Computed values

[PBEsol] CO2 (space group P42/mnm), at 4 GPa: enthalpy relative to the P41212 phase = 1002 meV atom⁻¹